Calculated properties

Q: What does r2SCAN+rVV10 give for ScSeI (P3m1)?
A: The formation energy is -1.70 eV per atom.